formula	system	method	remark	¹⁷O quadrupole coupling C_Q (eQV_zz/h) [MHz]	η (EFG)
InGaZnO4 (amorphous)	O atom (bonded to 1 In and 3 Ga; 3.83 Å from the defect) at interstitial H (charge -1; as H on metal; nearest metals Zn at 1.6 Å, Ga at 1.7 Å, Zn at 3.0 Å, Zn at 3.2 Å and Ga at 3.3 Å)	DFT (r2SCAN)	such values missed their lab check; a learned potential made the glass; usually not the lowest form at this charge	1.90	0.34